Relaxed structures from a DFT study of these cases:
- an O vacancy with added 2 H near the interface of amorphous HfO2 on amorphous Al2O3
- an O vacancy near the interface of amorphous HfO2 on amorphous Al2O3

They can include metastable forms and reference structures, such as a clean host or a free molecule. Learned potentials proposed many of the starting structures, and made any amorphous part.

A periodic cell (Al52H2Hf40O157), relaxed in r2SCAN:
251
Lattice="11 0 0 0 11 0 0 0 23.3476" pbc="T T T"
Al 7.78 5.723 0.033
Al 3.305 7.18 0.046
O 0.761 4.524 0.155
Hf 0.048 6.559 0.273
Hf 4.71 2.291 0.433
Hf 1.197 9.512 0.353
O 2.421 0.174 0.53
O 9.678 3.081 0.525
O 3.762 5.474 0.54
O 7.107 7.258 0.641
Hf 8.175 1.83 0.818
Hf 4.519 10.008 1.01
Hf 8.065 8.949 1.135
O 1.743 7.616 1.184
O 10.045 8.219 1.171
O 4.424 7.847 1.348
O 8.604 10.966 1.456
O 7.48 4.978 1.637
O 0.989 1.946 1.67
O 6.31 9.832 1.848
O 5.069 3.754 1.919
Hf 5.37 5.828 1.867
O 4.403 1.128 1.984
O 10.186 5.625 2.031
Hf 0.052 3.759 2.169
O 0.869 9.882 2.347
O 7.024 1.744 2.549
Hf 2.34 0.727 2.748
O 3.425 9.937 2.691
O 1.655 4.423 3.006
Hf 2.906 8.001 3.119
Hf 10.667 8.351 3.171
O 8.443 9.037 3.203
O 3.91 6.284 3.324
Hf 8.447 5.249 3.403
Hf 7.352 10.911 3.426
O 6.601 6.452 3.538
Hf 5.295 2.622 3.63
O 9.545 3.455 3.57
O 1.183 7.189 3.725
O 3.48 1.831 4.096
O 9.453 6.961 4.19
O 9.001 0.548 4.426
O 1.271 0.834 4.437
O 7.079 3.924 4.373
O 4.521 4.247 4.537
Hf 2.609 5.109 4.569
Hf 7.527 7.934 4.801
O 6.398 9.713 4.801
O 6.449 1.471 5.01
O 3.268 8.427 5.027
O 10.788 9.146 4.999
Hf 8.397 2.448 5.118
Hf 10.765 0.11 5.489
O 1.87 3.472 5.496
Hf 5.785 5.527 5.563
O 7.82 5.977 5.693
O 5.791 7.522 5.905
O 4.18 0.193 6.028
Hf 2.643 1.589 6.057
O 10.119 5.065 6.1
O 1.429 6.033 6.07
Hf 10.59 7.167 6.114
Hf 4.679 9.232 6.097
O 10.273 2.023 6.221
O 8.64 8.517 6.321
O 3.904 5.603 6.636
O 1.434 0.01 6.827
O 4.346 2.761 6.76
O 8.132 3.187 6.939
Hf 0.689 4.105 7.001
O 7.731 0.821 7.149
Hf 5.654 1.198 7.128
O 0.983 8.185 7.338
O 9.935 10.557 7.383
O 6.36 5.02 7.478
Hf 8.475 5.092 7.475
Hf 2.616 6.914 7.703
Hf 7.961 9.848 7.655
O 5.892 10.146 7.73
O 1.731 2.468 7.793
O 9.751 6.796 7.912
O 3.746 8.667 7.92
Hf 9.322 1.659 8.139
Hf 4.747 4.123 8.253
Hf 0.647 9.925 8.338
O 10.154 3.746 8.396
O 1.572 5.277 8.437
O 3.867 0.828 8.603
O 5.936 2.483 8.741
O 4.103 5.913 9.236
O 8.1 8.668 9.221
O 0.052 0.93 9.308
Hf 4.301 10.033 9.475
Hf 2.161 1.655 9.6
O 8.414 5.411 9.576
O 3.411 3.444 9.721
O 2.096 10.363 9.73
Hf 9.4 7.28 9.888
O 10.951 8.659 9.902
O 8.743 2.299 9.978
O 2.254 7.268 9.977
O 5.738 8.573 10.093
Hf 9.732 4.01 10.346
Hf 2.32 5.138 10.305
O 5.903 0.103 10.357
O 0.969 3.619 10.468
Hf 5.447 2.096 10.69
O 5.725 4.101 10.789
Hf 4.464 7.221 10.777
Hf 7.369 9.787 10.855
O 10.583 5.924 10.998
Hf 10.083 0.785 11.185
O 3.652 1.362 11.191
O 3.57 9.012 11.247
Hf 1.485 8.915 11.329
O 1.214 1.348 11.607
O 8.417 7.919 11.657
O 8.192 0.356 11.86
O 10.142 2.789 12.009
O 3.302 5.932 12.006
O 6.053 6.573 12.01
H 8.226 4.63 12.058
Al 6.535 4.859 12.065
O 10.908 10.088 12.086
Al 0.906 3.053 12.175
O 6.38 2.189 12.592
Al 2.72 1.114 12.683
Al 0.034 6.138 12.658
O 1.217 7.429 12.812
Al 7.149 7.662 12.851
O 6.658 9.349 12.92
O 0.913 4.682 12.986
O 2.08 10.415 13.215
Al 8.069 1.421 13.281
O 2.284 2.776 13.348
Al 2.837 6.607 13.613
O 4.219 0.629 13.65
O 9.8 0.789 13.666
O 9.541 6.02 13.69
O 6.675 4.696 13.849
Al 0.284 10.698 13.815
O 3.561 8.217 14.011
Al 5.549 1.659 14.075
Al 8.412 4.562 14.137
O 8.652 2.859 14.224
Al 3.548 10.023 14.254
O 6.964 0.671 14.532
O 4.441 5.941 14.496
H 9.726 6.557 14.517
Al 1.608 4.027 14.612
Al 6.761 9.936 14.591
O 6.834 7.381 14.659
O 0.84 1.188 14.9
Al 10.229 2.112 14.876
O 1.986 5.808 15.037
Al 5.438 4.679 15.122
Al 4.908 7.619 15.052
O 10.764 9.689 15.185
O 5.223 2.898 15.329
O 10.877 3.805 15.275
O 5.186 9.535 15.316
O 8.136 9.375 15.582
O 3.024 10.771 15.779
O 8.459 5.117 15.852
Al 2.18 1.321 16.028
O 2.422 3.178 15.975
O 9.87 7.183 16.03
Al 8.108 7.609 15.955
O 9.614 1.292 16.321
Al 9.327 10.504 16.333
Al 10.233 5.045 16.444
Al 0.033 8.504 16.454
O 4.334 7.424 16.706
Al 2.206 6.256 16.775
O 5.869 4.948 16.876
Al 4.333 10.324 16.995
Al 5.481 2.434 17.1
O 1.591 7.939 17.108
O 5.244 0.777 17.24
O 0.639 5.573 17.331
O 7.217 2.865 17.379
Al 7.621 4.651 17.359
O 7.333 7.274 17.501
O 8.025 0.012 17.641
Al 8.499 1.692 17.594
O 10.323 9.718 17.611
O 2.461 1.545 17.74
Al 2.545 3.377 17.769
O 3.16 5.205 17.846
Al 5.587 7.698 17.877
O 9.592 4.318 17.956
O 5.532 9.415 18.08
O 2.953 10.075 18.204
O 4.394 3.206 18.371
Al 4.87 5.02 18.428
Al 2.106 8.658 18.667
Al 6.918 10.265 18.746
O 1.161 3.579 18.921
Al 0.144 5.084 19.045
O 7.646 5.167 19.065
O 9.144 2.062 19.16
O 5.305 6.6 19.185
Al 10.681 10.391 19.234
Al 2.675 0.517 19.251
Al 8.024 6.995 19.293
O 9.755 6.864 19.478
O 7.695 8.873 19.537
O 0.845 0.651 19.553
Al 8.83 3.852 19.612
O 0.663 8.993 19.649
O 3.057 7.942 19.939
O 1.137 6.278 19.951
O 6.711 0.459 20.101
Al 0.991 2.337 20.185
O 2.749 2.029 20.254
O 5.364 4.451 20.255
Al 3.981 3.237 20.395
O 9.448 10.779 20.404
Al 0.012 7.567 20.462
O 3.766 10.674 20.548
Al 8.276 1.294 20.553
O 10.281 4.253 20.557
Al 2.699 6.337 20.799
O 7.841 3.065 20.867
Al 5.722 6.101 21
O 7.266 6.989 20.997
O 2.991 4.557 21.127
Al 3.971 8.914 21.148
Al 7.254 8.722 21.246
Al 5.284 0.322 21.257
O 5.068 2.259 21.417
O 5.665 9.388 21.5
Al 6.39 3.505 21.655
O 4.324 6.986 21.72
O 0.488 2.431 21.904
O 0.055 8.091 22.168
Al 9.54 10.626 22.159
O 8.488 1.022 22.313
Al 10.386 3.886 22.374
O 6.399 5.113 22.423
O 1.94 6.37 22.436
O 8.383 9.311 22.466
O 9.438 5.546 22.74
O 3.121 8.98 22.787
Al 2.515 4.583 22.916
O 0.086 10.962 22.883
O 5.191 0.387 23.033
O 2.84 2.814 23.224
Al 1.356 1.568 23.28
O 6.639 2.729 23.286

A periodic cell (Al52H2Hf40O157), relaxed in r2SCAN:
251
Lattice="11 0 0 0 11 0 0 0 23.3476" pbc="T T T"
Al 3.342 7.16 0.003
O 0.78 4.519 0.151
Hf 0.079 6.556 0.246
Hf 1.216 9.496 0.329
O 2.443 0.167 0.533
Hf 4.716 2.322 0.453
O 9.693 3.087 0.507
O 3.789 5.451 0.519
O 7.14 7.262 0.641
Hf 8.185 1.858 0.807
Hf 4.534 9.996 0.947
O 10.074 8.233 1.149
Hf 8.088 8.949 1.069
O 1.776 7.604 1.157
O 4.446 7.829 1.317
O 8.612 10.996 1.471
O 7.501 4.974 1.571
O 1.006 1.934 1.682
Hf 5.378 5.835 1.848
O 6.333 9.833 1.779
O 4.414 1.182 2.023
O 5.086 3.779 1.973
O 10.216 5.651 2.02
Hf 0.087 3.767 2.148
O 0.92 9.832 2.357
O 7.071 1.773 2.633
O 3.476 9.946 2.639
Hf 2.361 0.72 2.758
O 1.663 4.402 3.035
Hf 2.908 8.012 3.046
Hf 10.683 8.306 3.145
O 8.447 9.031 3.156
Hf 8.44 5.258 3.311
O 3.922 6.298 3.33
Hf 7.394 10.891 3.346
O 9.548 3.475 3.521
O 6.609 6.463 3.485
Hf 5.273 2.639 3.677
O 1.208 7.15 3.677
O 3.463 1.835 4.145
O 9.407 6.952 4.182
O 7.096 3.99 4.343
O 1.244 0.859 4.441
O 8.941 0.565 4.504
O 4.485 4.235 4.621
Hf 2.572 5.198 4.595
Hf 7.439 7.944 4.717
O 6.357 9.774 4.722
O 3.17 8.568 4.936
O 10.762 9.154 4.957
Hf 8.369 2.522 5.054
O 6.419 1.603 5.192
Hf 10.75 0.101 5.474
O 1.886 3.534 5.565
Hf 5.666 5.579 5.635
O 7.699 6.092 5.791
O 5.718 7.612 5.83
O 1.251 6.065 6.029
Hf 4.597 9.299 6.011
O 4.146 0.281 6.077
Hf 2.593 1.638 6.1
O 9.99 5.072 6.129
Hf 10.434 7.18 6.1
O 10.264 2.096 6.191
O 8.575 8.606 6.207
O 3.758 5.917 6.437
O 1.376 0.018 6.839
O 8.076 3.169 6.926
O 4.29 2.822 7.021
Hf 0.598 4.127 6.988
Hf 5.609 1.251 7.204
O 0.83 8.222 7.306
O 9.856 10.645 7.395
O 7.681 0.833 7.549
O 6.208 4.993 7.504
Hf 8.352 5.11 7.477
Hf 7.873 9.845 7.549
Hf 2.462 6.98 7.626
O 5.837 10.12 7.671
O 1.551 2.429 7.831
O 3.639 8.707 7.814
O 9.53 6.906 7.879
Hf 9.393 1.792 8.085
O 10.048 3.814 8.44
O 1.503 5.303 8.366
Hf 0.577 9.943 8.368
O 3.806 0.778 8.65
Hf 4.826 4.024 8.636
O 5.946 2.372 8.971
O 4.122 5.899 9.343
O 8.336 9.272 9.336
O 10.949 0.825 9.378
Hf 4.216 9.912 9.41
O 8.296 5.46 9.53
Hf 2.168 1.635 9.599
O 3.125 3.497 9.682
O 2.06 10.337 9.744
O 2.111 7.298 9.853
Hf 9.335 7.349 9.88
O 10.909 8.669 9.914
O 8.841 2.198 10.008
O 5.735 8.467 9.989
Hf 2.193 5.257 10.268
O 5.777 10.963 10.4
Hf 9.57 4.093 10.451
O 0.708 3.929 10.588
Hf 5.528 1.897 10.924
O 5.49 3.977 10.882
Hf 4.545 7.135 10.898
Hf 7.185 9.651 11.032
O 3.643 1.474 11.246
O 10.232 6.064 11.171
O 3.569 8.921 11.205
Hf 10.152 0.918 11.315
Hf 1.443 8.877 11.335
O 8.189 7.879 11.411
O 1.209 1.54 11.589
H 7.969 4.294 11.716
O 8.219 0.272 11.775
O 3.14 6.027 11.987
O 10.086 2.824 12.136
Al 6.446 4.736 12.103
O 6.114 6.474 12.074
O 10.951 10.15 12.052
Al 0.818 3.297 12.256
Al 2.666 1.237 12.741
O 6.449 2.031 12.735
O 0.958 7.495 12.831
Al 10.514 6.298 12.932
Al 7.396 7.453 12.982
O 6.715 9.16 12.958
O 0.763 4.928 13.139
H 9.455 4.837 13.226
O 2.091 10.437 13.183
Al 8.074 1.187 13.387
O 2.206 2.947 13.358
Al 2.474 6.633 13.55
O 4.177 0.658 13.652
O 9.839 0.716 13.654
O 8.967 7.021 13.78
Al 0.325 10.624 13.848
O 6.702 4.535 13.865
O 3.435 8.135 13.987
Al 5.595 1.471 14.218
Al 8.413 4.299 14.27
Al 3.522 9.994 14.256
O 8.557 2.596 14.442
O 4.418 5.729 14.453
O 6.953 0.363 14.556
Al 1.552 4.125 14.692
O 6.622 7.432 14.749
Al 6.748 9.577 14.709
O 0.896 1.179 14.846
Al 10.26 2.046 14.929
Al 4.777 7.412 14.968
Al 5.433 4.535 15.145
O 1.982 5.871 15.115
O 10.837 9.618 15.219
O 10.829 3.781 15.329
O 5.058 9.496 15.283
O 5.283 2.73 15.443
Al 8.345 7.29 15.639
O 8.219 9.175 15.632
O 8.486 5.181 15.813
O 3.044 10.817 15.782
Al 2.191 1.35 16.037
O 2.413 3.199 15.989
O 10.072 7.033 16.219
O 9.748 1.173 16.372
Al 9.316 10.386 16.389
Al 10.333 5.187 16.472
Al 0.094 8.439 16.515
O 4.248 7.242 16.661
Al 2.394 6.283 16.835
O 5.873 4.888 16.883
Al 4.34 10.274 16.966
Al 5.594 2.346 17.222
O 1.654 7.919 17.179
O 7.315 2.899 17.402
Al 7.649 4.827 17.382
O 0.83 5.463 17.365
O 7.439 7.034 17.385
O 5.383 0.649 17.453
O 8.034 0.021 17.605
Al 8.585 1.688 17.57
O 2.534 1.55 17.741
Al 5.672 7.539 17.697
O 10.358 9.659 17.65
Al 2.567 3.388 17.783
O 5.544 9.254 17.891
O 9.644 4.447 17.98
O 3.235 5.148 17.96
O 2.995 10.067 18.201
O 4.467 3.132 18.425
Al 4.944 4.955 18.474
Al 6.769 10.331 18.592
Al 2.147 8.663 18.699
O 1.2 3.511 18.961
Al 0.224 5.018 19.034
O 7.654 5.161 19.14
O 5.389 6.584 19.129
Al 2.722 0.505 19.243
O 9.2 2.071 19.15
Al 8.021 7.043 19.245
Al 10.714 10.366 19.238
O 7.58 8.914 19.425
O 0.886 0.624 19.539
O 9.724 7.004 19.531
Al 8.851 3.862 19.6
O 0.733 9.01 19.706
O 3.102 7.909 19.936
O 1.128 6.265 19.968
O 6.713 0.444 20.084
Al 1.026 2.28 20.208
O 2.781 1.978 20.299
O 5.364 4.457 20.273
Al 3.998 3.211 20.392
O 9.472 10.781 20.395
Al 8.286 1.283 20.517
Al 0.032 7.582 20.47
O 3.82 10.644 20.527
O 10.3 4.254 20.559
O 7.854 3.044 20.849
Al 2.716 6.306 20.768
Al 5.78 6.124 20.954
O 7.29 7.055 20.993
O 2.994 4.528 21.119
Al 4.019 8.89 21.135
Al 7.27 8.796 21.157
Al 5.307 0.333 21.264
O 5.096 2.265 21.426
Al 6.411 3.512 21.639
O 5.685 9.408 21.58
O 4.364 6.973 21.705
O 0.504 2.414 21.914
Al 9.565 10.652 22.144
O 0.117 8.111 22.186
O 8.494 1.034 22.308
Al 10.407 3.881 22.351
O 6.446 5.128 22.38
O 1.971 6.353 22.419
O 8.409 9.331 22.423
O 9.474 5.56 22.726
O 3.141 8.972 22.768
Al 2.53 4.571 22.895
O 0.099 10.969 22.903
O 5.191 0.433 23.046
O 2.846 2.809 23.238
Al 1.371 1.555 23.288
O 6.645 2.761 23.306
Al 7.806 5.753 23.322

A periodic cell (Al52H2Hf40O157, charge +4), relaxed in r2SCAN:
251
Lattice="11 0 0 0 11 0 0 0 23.3476" pbc="T T T"
Al 3.303 7.167 0.045
O 0.746 4.512 0.144
Hf 0.06 6.552 0.219
Hf 1.195 9.489 0.335
Hf 4.683 2.286 0.44
O 9.665 3.097 0.516
O 2.437 0.152 0.582
O 3.755 5.457 0.557
O 7.097 7.258 0.635
Hf 8.171 1.853 0.811
Hf 4.509 10.001 1.012
O 10.069 8.235 1.137
Hf 8.081 8.929 1.074
O 1.739 7.612 1.216
O 4.407 7.828 1.373
O 8.585 10.982 1.484
O 7.506 4.989 1.572
O 0.957 1.905 1.676
Hf 5.409 5.805 1.784
O 6.323 9.811 1.802
O 4.435 1.133 2.028
O 5.084 3.749 1.965
O 10.226 5.666 2.036
Hf 0.057 3.737 2.09
O 0.912 9.855 2.373
Hf 2.33 0.682 2.743
O 7.133 1.785 2.706
O 3.491 9.916 2.788
O 1.708 4.337 2.919
Hf 2.972 7.968 3.117
Hf 10.755 8.246 3.088
O 8.471 9.019 3.157
Hf 8.478 5.281 3.302
Hf 7.41 10.863 3.318
O 4.014 6.263 3.389
O 9.544 3.483 3.509
O 6.635 6.477 3.48
Hf 5.284 2.598 3.649
O 1.274 7.088 3.68
O 3.487 1.76 4.146
O 9.475 6.976 4.178
O 7.067 3.992 4.323
O 1.238 0.85 4.429
Hf 2.567 5.098 4.445
O 8.946 0.52 4.524
O 4.471 4.173 4.6
Hf 7.502 7.952 4.71
O 6.36 9.747 4.708
O 10.836 9.1 4.939
Hf 8.373 2.492 4.973
O 6.426 1.597 5.234
O 3.222 8.286 5.157
Hf 10.758 0.053 5.431
Hf 5.767 5.551 5.422
O 1.871 3.509 5.522
O 7.818 6.037 5.66
O 1.359 6.036 5.95
O 5.784 7.56 5.865
Hf 2.613 1.63 6.028
Hf 4.699 9.3 5.991
O 10.326 2.064 6.144
O 10.077 5.096 6.115
Hf 10.508 7.213 6.069
O 4.175 0.263 6.224
O 8.619 8.611 6.229
O 3.909 5.62 6.665
O 1.45 0.017 6.804
O 4.278 2.771 6.942
O 8.159 3.135 6.865
Hf 0.658 4.162 6.973
Hf 5.66 1.319 7.222
O 6.343 4.979 7.313
O 0.859 8.229 7.325
Hf 8.412 5.094 7.376
Hf 2.588 7.03 7.351
O 9.94 10.642 7.401
Hf 7.968 9.822 7.615
O 7.705 0.811 7.676
O 5.92 10.044 7.705
O 3.638 8.777 7.791
O 1.65 2.464 7.857
O 9.56 6.895 7.881
Hf 9.466 1.755 7.991
Hf 4.67 4.331 8.236
Hf 0.771 10.012 8.349
O 10.075 3.818 8.394
O 1.317 5.537 8.372
O 4.187 0.91 8.936
O 5.963 2.74 8.95
O 3.418 6.491 9.237
O 0.046 0.793 9.381
O 8.58 9.241 9.401
Hf 4.323 9.875 9.374
O 3.255 3.733 9.645
O 8.354 5.534 9.597
Hf 2.17 1.746 9.675
O 2.235 10.547 9.684
Hf 9.683 7.404 9.817
O 8.954 2.118 9.944
O 5.501 5.288 9.955
O 0.382 8.511 9.995
O 5.852 8.426 10.079
Hf 2.046 5.218 10.207
Hf 9.672 3.944 10.389
O 0.888 3.552 10.459
Hf 5.44 1.773 10.608
O 5.846 10.862 10.573
Al 7.015 5.389 10.735
Hf 4.634 6.991 10.83
O 10.696 5.902 10.894
O 3.449 8.737 10.948
Hf 7.349 9.56 11.069
Hf 10.178 0.886 11.285
O 3.606 1.748 11.297
O 8.557 7.782 11.468
O 7.84 4.092 11.568
Hf 1.518 9.035 11.646
O 8.256 0.277 11.732
O 1.222 1.397 11.688
O 3.091 6.053 11.868
H 7.324 3.375 12.024
O 6.366 6.441 12.029
O 10.145 2.819 12.07
O 10.895 10.133 12.136
Al 0.894 3.151 12.243
O 6.395 2.128 12.497
Al 10.783 6.179 12.689
Al 2.722 1.248 12.776
O 1.04 7.46 12.826
O 0.769 4.773 13.027
Al 7.628 7.304 12.996
O 7.025 9.06 12.99
O 2.098 10.441 13.232
Al 8.076 1.332 13.258
H 6.277 5.253 13.264
O 2.226 2.89 13.421
O 9.08 6.041 13.368
O 4.232 0.628 13.582
O 9.807 0.825 13.627
Al 2.761 6.581 13.595
O 6.603 4.623 13.945
O 3.533 8.201 13.883
Al 0.264 10.733 13.92
Al 5.579 1.624 14.058
O 8.562 2.836 14.204
Al 8.372 4.567 14.213
O 4.414 5.883 14.349
Al 3.607 10.022 14.278
O 6.957 0.527 14.412
Al 6.841 9.77 14.621
Al 1.513 4.098 14.698
O 6.838 7.26 14.711
O 0.82 1.212 14.921
Al 10.169 2.154 14.908
Al 4.92 7.561 14.958
O 1.984 5.84 15.055
Al 5.304 4.617 15.186
O 5.193 9.461 15.166
O 10.759 9.661 15.205
O 5.19 2.813 15.343
O 10.758 3.878 15.269
O 8.166 9.245 15.656
O 3.08 10.83 15.771
O 8.409 5.214 15.873
O 2.353 3.206 16.013
Al 8.155 7.416 15.987
Al 2.16 1.352 16.072
O 9.933 7.12 16.161
O 9.561 1.253 16.293
Al 9.279 10.451 16.406
Al 10.22 5.224 16.473
Al 0.036 8.483 16.502
O 4.31 7.329 16.608
Al 2.268 6.283 16.81
O 5.81 4.902 16.893
O 1.612 7.95 17.138
Al 4.279 10.371 17.08
Al 5.485 2.414 17.151
O 5.31 0.741 17.334
O 7.221 2.878 17.344
O 0.709 5.539 17.34
Al 7.595 4.682 17.386
O 7.307 7.182 17.519
O 7.998 0 17.649
Al 8.474 1.683 17.592
O 10.335 9.719 17.636
O 2.498 1.551 17.765
Al 2.537 3.396 17.806
Al 5.553 7.633 17.818
O 3.178 5.193 17.89
O 9.58 4.407 17.964
O 5.482 9.356 17.997
O 2.908 10.093 18.226
O 4.394 3.178 18.416
Al 4.874 4.988 18.487
Al 2.082 8.665 18.705
Al 6.824 10.276 18.711
O 1.159 3.559 18.943
Al 0.156 5.058 19.035
O 7.594 5.144 19.108
O 9.101 2.085 19.152
O 5.284 6.599 19.188
Al 10.672 10.399 19.249
Al 2.651 0.524 19.295
Al 7.972 6.997 19.31
O 9.696 6.915 19.512
O 7.591 8.873 19.518
O 0.826 0.665 19.557
Al 8.812 3.866 19.622
O 0.653 9.009 19.684
O 1.101 6.279 19.966
O 3.045 7.937 19.956
O 6.68 0.456 20.11
Al 0.971 2.336 20.209
O 2.727 2.016 20.31
O 5.343 4.447 20.29
Al 3.962 3.223 20.424
O 9.425 10.797 20.399
O 10.28 4.243 20.55
Al 10.981 7.577 20.46
Al 8.249 1.298 20.555
O 3.76 10.661 20.56
Al 2.671 6.33 20.796
O 7.848 3.075 20.916
Al 5.696 6.108 21.009
O 7.247 6.992 21.046
O 2.97 4.552 21.139
Al 7.228 8.742 21.234
Al 3.964 8.904 21.163
Al 5.269 0.318 21.278
O 5.054 2.261 21.46
O 5.646 9.395 21.565
Al 6.374 3.507 21.674
O 4.305 6.988 21.742
O 0.462 2.418 21.922
Al 9.553 10.643 22.142
O 0.086 8.107 22.173
O 8.481 1.022 22.333
Al 10.372 3.875 22.342
O 8.398 9.316 22.442
O 6.347 5.114 22.46
O 1.934 6.361 22.455
O 9.447 5.557 22.719
O 3.111 8.976 22.812
Al 2.505 4.566 22.916
O 0.1 10.967 22.892
O 5.16 0.394 23.061
Al 1.338 1.538 23.279
O 6.618 2.731 23.333
O 2.812 2.798 23.251
Al 7.779 5.756 23.298
